DFT results

Crystal	System	Theory	Remark	Result
Si(001)-(2×1):H surface	band of the twist of BH2 bonded to Ge and Si (mixed with the Ge-B stretch of BH2 bonded to Ge and Si; the lower in wavenumber of 2 such; one mode per cell) at the reacting site after the step BH3(g) + H* → BH2* + H2(g) (at a surface Ge atom next to Si), 2.4 nm² cell	r2SCAN+rVV10	not checked against measurements; this method's intensities are noisy on Si and Ge, and weak ones by twofold or more; the product may have lower forms	IR intensity per cell with the field normal to the surface 0.0 km/mol
a-SiO₂ terminated by OH at an areal density of 4.1 nm⁻²	band of the antisymmetric deformation of CH3 bonded to N (mixed with the antisymmetric deformation of CH3 bonded to C; 5 modes per cell) at the reacting site before the step O-H* + O-Hf(NEtMe)3* → (O)2Hf(NEtMe)2* + HNEtMe (earlier: Hf(NEtMe)4 binds at O-H and loses NEtMe as HNEtMe), 1.5 nm² cell	DFT-PBEsol	not checked against measurements; one small patch, and a learned potential made the glass; rough, from few k-points	sum of the two in-plane components of the infrared intensity per cell 48 km/mol